Simulation summary

| compound | space group | system | theory | remark | net magnetic moment μ [Bohr magnetons per atom] | experiment |
|---|---|---|---|---|---|---|
| Heusler Ni2MnSn | Fm-3m | - | PBE | - | 1.0 | saturation moment per atom 0.995 μB (L2_1 Heusler) |
| orthorhombic TiRuO$_{4}$ | Cmmm, orthorhombic | - | PBE | - | 0.2 | - |
| tetragonal Mn$_{2}$FeNi | P4mm, tetragonal | (110) slab, 3.5 Å slab | LDA | - | 2.6 | - |
| orthorhombic Co$_{2}$NiCu$_{2}$ | Immm, orthorhombic | (001) slab, 12.4 Å slab | PBEsol | - | 0.8 | - |
| tetragonal Fe$_{2}$CoPd | P4/mmm, tetragonal | - | PBE | - | 1.9 | - |
| cubic KRbMn$_{2}$F$_{6}$ | Fm-3m, cubic | - | PBEsol | not the ground state | 1.0 | - |
| monoclinic FeCrSi$_{2}$ | P2$_{1}$, monoclinic | - | PBEsol | - | 0.2 | - |
| TiTaO4 | Cmmm | - | PBEsol | - | 0.1 | - |
| tetragonal RuFe$_{2}$Ni | P4/mmm, tetragonal | (110) slab, 6.3 Å slab | PBE | - | 1.9 | - |
| rhombohedral MnBi$_{2}$Te$_{4}$ | R-3m, rhombohedral | atomically thin sheet, 2-layer stack | HSE06 | - | 0.7 | - |
| monoclinic Ti$_{3}$CuAl$_{2}$ | P2/m, monoclinic | (001) slab, 6.8 Å slab | LDA | - | 0.0 | - |
| orthorhombic MnCoSi | Pnma, orthorhombic | (001) slab, 6.8 Å slab | PBEsol | - | 1.2 | - |